Computed values

Calculations on the (112) face of CuAu-I In₀.₅Al₀.₅As with r2SCAN meta-GGA yield an adsorption energy of whole NH3 in r2SCAN of -1.53 eV.
Calculations on the (0001) face of CoGeMn [P6₃mc] with r2SCAN meta-GGA yield an adsorption energy of whole NH3 in r2SCAN of -0.90 eV.
Calculations on the (101) surface of BaSrBi3 [Pnna] with r2SCAN meta-GGA yield an adsorption energy of whole NH3 in r2SCAN of -0.82 eV.
With r2SCAN meta-GGA, we obtain for the (0001) surface of Ba4O3 [R-3m] an adsorption energy of whole NH3 in r2SCAN of -0.81 eV.
Calculations on the (110) face of GdHg [Pm3̄m] with r2SCAN meta-GGA yield an adsorption energy of whole NH3 in r2SCAN of -0.92 eV.
Calculations on the (101) face of CoScSn [Pnma] with r2SCAN meta-GGA yield an adsorption energy of whole NH3 in r2SCAN of -1.16 eV.
Calculations on the (103) face of AsS₂Tm₃ [Immm] with r2SCAN meta-GGA yield an adsorption energy of whole NH3 in r2SCAN of -0.92 eV.
Calculations on the (210) face of CrHfSi [Pnma] with r2SCAN meta-GGA yield an adsorption energy of whole NH3 in r2SCAN of -1.32 eV.
Calculations on the (110) face of half-Heusler BiCoHf with r2SCAN meta-GGA yield an adsorption energy of whole NH3 in r2SCAN of -1.27 eV.
With r2SCAN meta-GGA, we obtain for the (110) face of Au₂Ge [Pbcn] an adsorption energy of whole NH3 in r2SCAN of -0.41 eV.
Calculations on the (111) face of half-Heusler CuMgSn with r2SCAN meta-GGA yield an adsorption energy of whole NH3 in r2SCAN of -1.00 eV.
Calculations on the (0001) surface of PbLa2Br2 [P-3m1] with r2SCAN meta-GGA yield an adsorption energy of whole NH3 in r2SCAN of -0.56 eV.
With r2SCAN meta-GGA, we obtain for the (011) face of Ga₆Mn₂Sc₃ [Pnma] an adsorption energy of whole NH3 in r2SCAN of -1.24 eV.
With r2SCAN meta-GGA, we obtain for the (10-14) surface of TiCrC2 [R-3m] an adsorption energy of whole NH3 in r2SCAN of -0.82 eV.
Calculations on the (011) face of Cu₄Dy₃Sn₄ [Immm] with r2SCAN meta-GGA yield an adsorption energy of whole NH3 in r2SCAN of -1.20 eV.
With r2SCAN meta-GGA, we obtain for the (010) face of Co₂Ga₃Ho [Cmcm] an adsorption energy of whole NH3 in r2SCAN of -1.01 eV.